Simulation summary

Crystal  Space group  Case  Method  Result
Rb2CaSnCl5Br  Amm2  -  PET-OMat-S (machine-learned potential)  V/N 34.8 Å³/atom
Zn3SeTe2(11-20) slab  P3m1  8.5 Å film  PBEsol+D3  E_vac − E_VBM 5.43 eV
ordered ZnGe0.5Si0.5N2  P21  -  HSE06@PBE  theoretical energy band gap 4.18 eV
Ti2ZrCN2  I4mm  -  r2SCAN meta-GGA  unit-cell parameter a 3.109 Å; lattice parameter c 13.34 Å; ρ 5.847 g/cc; avg. NN distance r_NN 2.115 Å; closest atom–atom distance 2.055 Å